Simulation summary

We ran r2SCAN + dilute-defect thermodynamics on Nb vacancy in NbSi2 [P6222] (remark: this method missed its lab check on diffusion in compounds) and found that its effective (Arrhenius) formation energy at 300 °C (stoichiometric crystal) is 2.41 eV, its effective (Arrhenius) formation energy at 300 °C (0.2 at.% excess Nb) is 4.77 eV and its effective (Arrhenius) formation energy at 300 °C (0.2 at.% excess Si) is 0.18 eV.
When a C atom (bonded to H, C and N; one of 2 alike) of intact adsorbed 1,3-dimethylimidazol-2-ylidene on Cl-terminated Si(100)-(2×1) (one Cl per dimer atom) (coverage 0.85 × 10¹⁴ cm⁻²) is calculated with r2SCAN ΔSCF on r2SCAN+rVV10 geometries (remark: a bond of the surface opens; less sure, as electrons probably drifted into a level that the hole pulls down), the core-level C 1s binding energy (from the vacuum level of the adsorbate-free surface, calibrated to one measured line) is 291.83 eV.
When the gas-phase ion-pair formation e⁻ + AgCl(PMe3) → Ag(PMe3)⁺ + Cl⁻ + e⁻ is calculated with ωB97M-V//ωB97X-D3(BJ) (remark: not checked against measurements), the thermochemical threshold energy at 0 K is 6.03 eV.
When the point defect B_{i} in 3C-carborundum [F-43m] (q = +3, n_def = 1 × 10²⁰ cm⁻³, no scattering by free carriers) is calculated with PBEsol (partly with r2SCAN force constants) + T-matrix and Boltzmann transport (remark: the same calculation in r2SCAN missed its lab check on dopants that give free carriers; the defect's scattering is probably a little low; may not be converged in the phonon mesh), the lattice thermal conductivity at 300 K (with only the defect's force-constant change, as if it had no mass) is 338 W/(m K).
When the electron-attachment-induced cleavage of vapor-phase InHI into neutral InI and the atomic hydrogen anion is calculated with r2SCAN-D4//ωB97X-D3(BJ) (remark: not checked against measurements), the thermochemical threshold energy at 0 K is 0.32 eV.
We ran DD-RSH-CAM on the point defect H_{i} in aluminium antimonide and found that its distance from the H atom to its nearest neighbour, Al (charge +1) is 1.78 Å and its distance from the H atom to its nearest neighbour, Al (charge -1) is 1.80 Å.
We ran DFT (r2SCAN) on an In atom (neighbours O at 2.03, 2.08, 2.12, 2.33 and 2.36 Å; nearest metal In at 3.28 Å) in a-InGaZnO (In:Ga:Zn = 3:2:1) (pristine structure from quench run 1) (remark: not checked against measurements; a learned potential made the glass) and found that its initial-state In 1s binding-energy shift (relative to its element's mean in the defect-free film) is 0.35 eV.
We ran r2SCAN+rVV10 on the reaction GeH4(g) → GeH3* + H* (dissociative adsorption; GeH3 goes to the Ge atom and H to the Ga atom) at the two atoms of one dimer (bare Ge and bare Ga) on 2×1-reconstructed clean Ge(001) (cell cross-section 2.56 nm² parallel to the surface) and found that its Ge-Ge distance at the transition state (a bond that the reaction forms) is 2.89 Å, its H-Ga distance at the transition state (a bond that the reaction forms) is 1.65 Å, its Ge-H distance at the transition state (a bond that the reaction breaks) is 1.88 Å and its lower bound on the transition state's imaginary frequency is 382 cm-1.